Compound & Symmetry & Case & Theory & Remark & Result \\
\hline
interstitial C in the subsurface of Co/Si-terminated CoSi(100) & - & C areal density 1.3 nm⁻², energetically preferred site between 2.15 and 4.3 Å deep & rev-vdW-DF2 & this method missed its lab check on pure metals; the clean slab may be magnetic & absorption energy (C taken from gaseous CH4 minus 2 H2, negative if exothermic) 4.66 eV \\
Ti-substituted Pca2₁ Hf$_{0.5}$Zr$_{0.5}$O$_2$, 6.25% of cation sites & - & (111) film, 0% biaxial strain, Hf$_{15}$Zr$_{15}$Ti$_2$O$_{64}$ SQS cell, homogeneous polarization switching via Pbcm with O crossing the cation planes & HSE06 on r2SCAN+rVV10 geometries & not checked against measurements & switching barrier 167.1 meV per formula unit \\
gaseous RhMeCl & - & name: chloro(methyl)rhodium & ωB97M-V//ωB97X-D3(BJ) & - & Rh 4d share of the orbital emptied by vertical ionization 74 %; Cl 3p share of the orbital emptied by vertical ionization 24 %; root-mean-square radius of the orbital emptied by vertical ionization 1.4 Å \\
dissociation of adsorbed CH$_3$CO into adsorbed CH$_3$C and O on the Al/Co-terminated CoAl(110) surface & - & - & rev-vdW-DF2 & this method missed its lab check & activation barrier from the adsorbed reactant 0.46 eV \\
gas-phase dissociation SiMe3(SMe)⁺ → SiMe2(SMe)⁺ + CH3 & - & - & ωB97M-V//ωB97X-D3(BJ) & not checked against measurements & dissociation energy at 0 K 1.51 eV \\
reaction Ru(CO)$_3$(N$_2$)(g) + e⁻ → Ru(CO)$_2$(N$_2$)⁻(g) + CO⁺(g) + e⁻ & - & - & B2GP-PLYP-D3(BJ)//ωB97X-D3(BJ) & not checked against measurements & thermochemical threshold energy at 0 K 14.12 eV \\
clean (0001) surface of ruthenium & - & reaction Ru(cymene)(chd) → Ru(cymene)* + chd* (Ru(cymene)(chd) = (1,3-cyclohexadiene)(p-cymene)ruthenium) at a full inhibitor layer of butanethiol (bound by BuSH → C4H9S* + ½ H2; 5.7 per nm²), supercell area 1.57 nm², p$_{gas}$ = 10 Pa & transition-state theory on optB88-vdW//r2SCAN+rVV10 & not checked against measurements; a surface atom is drawn up, over an unknown barrier; from a constrained structure, not a true saddle; its electronic state is in doubt; the final products' energy is unknown; with estimated vibrations & log10 of the net rate per site in s⁻¹, ignoring competing reactions (150 °C) -90.0; log10 of the net rate per site in s⁻¹, ignoring competing reactions (250 °C) -73.3; log10 of the net rate per site in s⁻¹, ignoring competing reactions (350 °C) -62.0 \\
the gas-phase dissociative ionization e⁻ + FeOCl → FeCl + O⁺ + 2 e⁻ & - & - & B2GP-PLYP-D3(BJ)//ωB97X-D3(BJ) & not checked against measurements; a ground state's spin is unsure & thermochemical threshold energy at 0 K 18.27 eV \\
gallium zinc oxide (amorphous, 1 Ga per 2 Zn) & - & O atom (bonded to 2 Ga and 2 Zn at 1.89 to 2.45 Å), defect-free, melt-quenched sample 1 & HSE06 on r2SCAN geometries & such values missed their lab check; a learned potential made the glass & quadrupole coupling C_Q of ¹⁷O 4.44 MHz \\
amorphous HfO$_2$ surface bearing 6.7 OH groups per nm² & - & reaction Si(nPr)(OMe)3 → Si(nPr)(OMe)2* + OMe* (with further changes of bonds; Si(nPr)(OMe)3 = trimethoxy(propyl)silane), supercell area 1.19 nm², p$_{gas}$ = 10 Pa & transition-state theory on r2SCAN+rVV10 & this method missed its lab check on sticking probabilities; a lower path may exist; one patch of a glass that a learned potential made; with estimated vibrations & log10 of the prefactor of the reaction from the adsorbed state in s⁻¹ (250 °C) 10.6; log10 of the rate constant of the reaction from the adsorbed state in s⁻¹ (250 °C) 2.9 \\
periodic bulk crystal of ScF$_3$ & Pm-3m & etch reaction ScF3(s) + 2 CH4(g) → ScF(CH3)2(g) + 2 HF(g) & RPBE//r2SCAN+rVV10 & only r2SCAN+rVV10 has a lab check's verdict & overall reaction energy per atom removed 7.70 eV \\
gaseous Sc(SH)2 & - & name: bis(sulfanyl)scandium & ωB97M-V//ωB97X-D3(BJ) & - & change in the cation's energy on relaxing from the neutral's geometry -0.42 eV; change in the anion's energy on relaxing from the neutral's geometry -0.08 eV \\
α-cristobalite SiO$_2$(101) surface with 4.9 single silanol groups per nm² & - & B atom (bonded to 3 F, and to O of the surface) of intact adsorbed BF3, coverage = 0.61/nm2 & PBEsol ΔSCF on r2SCAN+rVV10 geometries & its lab check passed, but had no case like this & core-level B 1s binding energy (from the vacuum level of the adsorbate-free surface, calibrated to one measured line) 200.53 eV \\
vacant O site near the interface of orthorhombic-phase Hf$_{0.5}$Zr$_{0.5}$O$_2$(100) on amorphous SiO$_2$ & - & 5.9 Å from interface 1 on the o-Hf$_{0.5}$Zr$_{0.5}$O$_2$ side, site with 1 Hf and 2 Zr neighbours & r2SCAN & one site in one model; the same calculation in HSE06 missed its lab check & transition level above valence band of orthorhombic Hf0.5Zr0.5O2 (+2/+1) 2.82 eV; transition level above valence band of orthorhombic Hf0.5Zr0.5O2 (+1/0) 3.33 eV; transition level above valence band of orthorhombic Hf0.5Zr0.5O2 (0/-1) 4.21 eV; transition level above valence band of orthorhombic Hf0.5Zr0.5O2 (-1/-2) 4.33 eV \\
pre-reaction complex of the gas-phase ligand exchange MoF$_6$ + AlI$_3$ → MoF$_5$I + AlFI$_2$ & - & in the singlet electronic state & r2SCAN-D4//ωB97X-D3(BJ) & not checked against measurements & enthalpy at 298 K relative to the separated reactants -43.4 kJ/mol \\
CNH* → CN* + H* on Co(0001) & - & - & r2SCAN+rVV10//rev-vdW-DF2 & not checked against measurements & reaction energy (each species adsorbed separately) -0.73 eV \\